According to PBEsol, GaN3ScY (space group I4mm, No. 107) has an effective mass of electrons of 0.26 m0.